DFT results

We ran r²SCAN on NpCu2Ge2 in I4/mmm and found that its calculated band-gap energy is 0.00 eV.
When the (11-20) surface of IrCu3 in R-3m (3.9 Å film) is calculated with HSE, the calculated band-gap energy is 0.00 eV.
We ran HSE on the (11-20) surface of SrNi2Ge in R-3m (8.2 Å film) and found that its calculated band-gap energy is 0.00 eV.
We ran GGA-PBEsol on ordered AlP0.8Sb0.2 in C2/m and found that its calculated band-gap energy is 0.00 eV.
When Ti2MoN3 in P4/mmm is calculated with HSE, the calculated band-gap energy is 0.00 eV.
We ran HSE12s on a (0001) film of TiGe2 (about 11 Å thick, with Hf for the outermost Ti) and found that its calculated band-gap energy is 0.00 eV.
When the delta′-Ti2N(101) surface in I41/amd (14.9 Å thin film) is calculated with r²SCAN, the calculated band-gap energy is 0.00 eV.
We ran HSE on Ag5In4 in P-1 and found that its calculated band-gap energy is 0.00 eV.
When the CsRbTlSb(010) surface in Imm2 (12.4 Å thin film) is calculated with optB88-vdW, the calculated band-gap energy is 0.20 eV.
We ran HISS on the PdNi2Sn4(10-11) surface in R-3m (10.6 Å thin film) and found that its calculated band-gap energy is 0.00 eV.
We ran DFT-LDA on TiPd2 in I4/mmm and found that its calculated band-gap energy is 0.00 eV.
We ran r²SCAN on the YS2(001) surface in P21/c (3.9 Å thin film) and found that its calculated band-gap energy is 2.91 eV.
When Ag3MnF7 in Cm is calculated with HSE, the calculated band-gap energy is 2.47 eV.
When a two-dimensional structure of GeSeTe in C2/m (1 layer thick) is calculated with HSE06+D3(BJ), the calculated band-gap energy is 0.00 eV.
We ran DFT-LDA on a thin (100)-oriented layer of TiPt8 (t ≈ 8 Å, outermost Pt atoms replaced with Pd) and found that its calculated band-gap energy is 0.00 eV.
When the Sn5Se5S(100) surface in C2/m (6.1 Å thin film) is calculated with GGA-PBEsol, the calculated band-gap energy is 0.00 eV.
When Ni4Cu3Al in I4/mmm is calculated with HSE12s, the calculated band-gap energy is 0.00 eV.
When the Pd4AgO8(110) surface in C2/m (15.6 Å thin film) is calculated with HSE, the calculated band-gap energy is 0.00 eV.
When a two-dimensional structure of InSiTe3 in P-31m (1 layer thick) is calculated with HSE06+D3, the calculated band-gap energy is 1.49 eV.
When the W5Si3-type V5Si3(101) surface (10.4 Å thin film) is calculated with HSEsol, the calculated band-gap energy is 0.00 eV. Experiment gives bulk V5Si3 (I4/mcm) a band gap of 0 eV (metallic, no gap).
We ran HSE on the (010) surface of BaBi2O6 in Fddd (8.1 Å film) and found that its calculated band-gap energy is 2.89 eV. Experimentally, bulk BaBi2O6 (P-31m) has an optical gap of 2.6 eV (diffuse reflectance).
We ran HSE12s+SOC on a thin (100)-oriented layer of ScTe4 (t ≈ 13 Å, outermost Te atoms replaced with Se) and found that its calculated band-gap energy is 0.00 eV.
We ran r²SCAN on the CaCo4In6(100) surface in I-42m (9.9 Å thin film) and found that its calculated band-gap energy is 0.00 eV.
When AuRhGeSeS3 in C2/m is calculated with evGW0@r2SCAN, the calculated band-gap energy is 1.01 eV.
We ran HISS on the scheelite ErVO4(001) surface (5.5 Å thin film) and found that its calculated band-gap energy is 5.49 eV.
We ran HSEsol on the LaCuAlSi2(100) surface in I-4m2 (4.1 Å thin film) and found that its calculated band-gap energy is 0.00 eV.
We ran rev-vdW-DF2 on PdTa2S4Te2 in C2/m and found that its calculated band-gap energy is 0.00 eV.
When CaCu3 in R-3m is calculated with optB88-vdW, the calculated band-gap energy is 0.00 eV.
When the Rh5Cu(010) surface in C2/m (3.8 Å thin film) is calculated with GGA-PBEsol, the calculated band-gap energy is 0.00 eV.
We ran HISS on the SrSnS2(100) surface in P21/m (8.4 Å thin film) and found that its calculated band-gap energy is 2.17 eV.
We ran GGA-PBEsol on the TaNbNi(010) surface in Fddd (8.4 Å thin film) and found that its calculated band-gap energy is 0.00 eV.
When Co6BSn2 in Fm-3m is calculated with GGA-PBEsol, the calculated band-gap energy is 0.00 eV.